Computed values

compound	system	method	remark	surface stress component parallel to the 4.75 Å lattice vector (positive = tensile) [N/m]	surface stress perpendicular to the 4.75 Å cell edge (tensile positive) [N/m]	magnitude of the surface shear stress along the 4.75 Å cell edge [N/m]
free-standing α-Al2O3(0001) slab (corundum, R-3c) with 8 cation layers	indices for (a, b, c) = (4.8, 4.8, 13.0) Å, 2 H2O(ads) per 20 Å² on each side	r²SCAN+rVV10	not checked against measurements	-3.38	-1.62	0.48